{"compound": "*IrF6 + *Si → *IrF5 + *SiF on Ir(211)", "method": "optB88-vdW//rev-vdW-DF2", "remark": "the same calculation in rev-vdW-DF2 missed its lab check", "activation barrier with respect to the separately adsorbed reactants [eV]": 0.30}
{"compound": "first transition state in the aqueous cleavage of the Ge-Ge bond of GeH2(OH)-GeH3 (a cluster model of germanium) by water", "system": "3 further explicit waters, in pure water, direct path with no adduct; at this point: Ge-O forms, Ge-Ge breaks and H transfer", "method": "ωB97M-V/SMD//B3LYP-D4", "Wiberg bond order between the central Ge and the leaving Ge": 0.14, "IAO charge on the central Ge atom [e]": 1.14, "IAO-derived partial atomic charge on the Ge being displaced [e]": -0.40, "bond order (Wiberg) of the nascent Ge–O bond": 0.68}
{"compound": "gaseous ReCl5⁺", "system": "cation of: rhenium pentachloride", "method": "ωB97M-V//ωB97X-D3(BJ)", "spin multiplicity of the lowest electronic state": 2}
{"compound": "the aqueous equilibrium [In(H2O)6]³⁺ + C10H12N2O8⁴⁻ ⇌ [In(C10H12N2O8)(H2O)2]⁻ + 4 H2O", "system": "ligand, in any protonation state: ethylenediaminetetraacetate", "method": "ωB97M-V/SMD//B3LYP-D4 with 12 explicit outer waters", "remark": "this method missed its lab check; the method's mean absolute error on like measurements is 1.8 log units", "decadic logarithm of the complexation constant at 25 °C": 40.3, "standard Gibbs free energy of reaction at 25 °C [kJ mol⁻¹]": -229.8}
{"compound": "a-InGaZnO4 (cooling rate 3 K/ps)", "system": "Ga atom (bonded to 4 O; to 5 O without the defect; 2.70 Å from the defect) at an O vacancy (charge +2; the missing O was bonded to 1 In, 1 Ga and 2 Zn; nearest metals Zn at 1.8 Å, Zn at 1.8 Å, Ga at 2.7 Å, In at 3.0 Å and Zn at 3.0 Å)", "method": "DFT (r2SCAN)", "remark": "such values missed their lab check; a learned potential made the glass; includes a lasting rearrangement of the glass", "quadrupole interaction constant C_Q of the ⁷¹Ga nucleus [MHz]": 16.1, "electric field gradient asymmetry parameter": 0.35}
{"compound": "single Ti adatom at a type-A step edge (square microfacet) of Ru(0001)", "method": "transition-state theory on RPBE with PBEsol's prefactor", "remark": "the same calculation in r2SCAN+rVV10 missed its lab check on barriers; the prefactor is assumed, and may be tenfold off", "exchange rate per path for step descent at 25 °C [s⁻¹]": 1.1e+07, "exchange rate per path for step descent at 100 °C [s⁻¹]": 1.5e+08, "exchange rate per path for step descent at 250 °C [s⁻¹]": 2.8e+09, "exchange rate per path for step descent at 400 °C [s⁻¹]": 1.4e+10}
{"compound": "outward diffusion of H at the Si-terminated MnP-type RhSi(011) surface", "system": "axes b < a < c, 1.3 H atoms/nm², from its most stable site up to 2.15 Å deep to that on the surface, no tunneling", "method": "r2SCAN+rVV10 + harmonic transition-state theory on rescaled rev-vdW-DF2 geometries and vibrations", "remark": "not checked against measurements", "log₁₀ k (T = 200 °C, k in s⁻¹)": 10.0, "log₁₀ k (T = 300 °C, k in s⁻¹)": 10.6, "log₁₀ k (T = 400 °C, k in s⁻¹)": 11.0}
{"compound": "•C≡Si3 center with H added close to the SiO2/4H-SiC{0001} interface of model 2", "system": "C-face (000-1) 4H-SiC under study at interface 2 with SiO2, defect depth 0.9 Å in the 4H-SiC", "method": "DFT (r2SCAN)", "remark": "one site in one model; shallow levels aren't counted; a lower structure may be missing", "thermodynamically stable charge state over the entire 4H-SiC band gap [e]": 0.00}
{"compound": "Br + Kr system (two neutral atoms in free space)", "system": "lowest-energy state found, classical scattering from the repulsive branch, Br incident on Kr at rest, as a function of laboratory energy", "method": "scalar-relativistic r2SCAN", "remark": "not checked against measurements", "nuclear stopping cross section per target atom at a projectile energy of 195 eV [eV Å²]": 464, "nuclear stopping cross section per target atom at a projectile energy of 586 eV [eV Å²]": 830, "nuclear stopping cross section per target atom at a projectile energy of 1954 eV [eV Å²]": 1440, "nuclear stopping cross section per target atom at a projectile energy of 5861 eV [eV Å²]": 2270}
{"compound": "2×2 Ga adatom structure of clean GaN(0001)", "system": "reaction SiH4(g) → SiH3* + H* (dissociative adsorption; SiH3 goes to the Ga adatom and H to the Ga rest atom) at an adatom and the nearest rest atom (bare Ga and bare Ga), surface cell area 1.05 nm²", "method": "transition-state theory on HSE06-D3(BJ)//r2SCAN+rVV10", "remark": "r2SCAN+rVV10 missed its lab check on barriers; other bonds change too", "log10 of the rate in s⁻¹ per unoccupied site for gas-phase reactant at 1 Torr crossing the barrier at 700 °C": 4.5, "log10 of the rate in s⁻¹ per unoccupied site for gas-phase reactant at 1 Torr crossing the barrier at 900 °C": 4.3, "log10 of the rate in s⁻¹ per unoccupied site for gas-phase reactant at 1 Torr crossing the barrier at 1100 °C": 4.2, "log10(k/s⁻¹) from the adsorbed state at 700 °C": 10.5, "log10(k/s⁻¹) from the adsorbed state at 900 °C": 10.7, "log10(k/s⁻¹) from the adsorbed state at 1100 °C": 10.9}
{"compound": "amorphous In-Zn mixed oxide with a molar In-to-Zn ratio of 1:3", "system": "Zn atom (bonded to 4 O; 3.52 Å from the defect) at an O vacancy holding one H (charge +1; as H on metal; the missing O was bonded to 1 In and 3 Zn; nearest metals Zn at 1.9 Å, Zn at 2.0 Å, In at 2.3 Å, Zn at 2.4 Å and Zn at 3.1 Å)", "method": "LAK on r2SCAN geometries", "remark": "such values missed their lab check; a learned potential made the glass", "⁶⁷Zn C_Q [MHz]": 21.4}
{"compound": "a 4-atom Ru cluster on bare TiN(100)", "system": "unreacted with the surface", "method": "RPBE", "remark": "the same calculation in r2SCAN+rVV10 missed its lab check", "energy of the heaped or upright form less the flat-lying form [eV]": 0.14}
{"compound": "gaseous LiI", "system": "name: lithium iodide", "method": "binary-encounter-Bethe (BEB) theory on Hartree-Fock orbitals with an ωB97M-V threshold", "remark": "not checked against measurements", "total electron ionization cross section at 10 eV [Å²]": 1.20, "total electron ionization cross section at 12 eV [Å²]": 2.93, "total electron ionization cross section at 15 eV [Å²]": 4.96, "total electron ionization cross section at 20 eV [Å²]": 7.07, "total electron ionization cross section at 30 eV [Å²]": 8.92, "total electron ionization cross section at 50 eV [Å²]": 9.34}
{"compound": "hydroxylated monoclinic ZrO2(-111), with 4.5 bridging OH per nm²", "system": "bis(tert-butylimido)bis(dimethylamido)molybdenum adsorbed, 1.33 nm² cell", "method": "r2SCAN+rVV10", "remark": "includes a rearrangement of the surface", "shortest nitrogen–zirconium distance, from the molecule to the surface [Å]": 2.40, "shortest molybdenum–oxygen distance, from the molecule to the surface [Å]": 2.29, "shortest nitrogen–hydrogen distance, from the molecule to the surface [Å]": 1.72, "maximum Mo-N bond strain in the molecule on adsorption [%]": 11, "net Bader charge on the adsorbed molecule [e]": 0.06}
{"compound": "bond scission of adsorbed NH2N that gives NH2* and N* on copper (111)", "method": "optB88-vdW//rev-vdW-DF2", "remark": "not checked against measurements", "energy of reaction with all species adsorbed separately [eV]": 0.00}
{"compound": "MnP-type NiSi", "system": "Hf_Ni defect", "method": "RPBE", "remark": "not checked against measurements", "P_min, lowest principal value of the elastic dipole tensor Pij (P > 0 for expansion) [eV]": 14.3, "intermediate eigenvalue of the elastic dipole tensor (positive for lattice expansion) [eV]": 14.8, "elastic dipole tensor, max. principal value (> 0 for expansion) [eV]": 16.8}